Formula, System, Theory, Remark, Interlayer C-mode frequency (rigid-layer approximation) [cm⁻¹], Rigid-layer breathing mode frequency [cm⁻¹]
bilayer of H-MoSeTe (Te-Mo-Se from the bottom) on H-MoSeTe (Se-Mo-Te from the bottom) in AbA BaB stacking, "stacking listed bottom to top, anions in uppercase", rev-vdW-DF2, not checked against measurements, 19.6, 27.9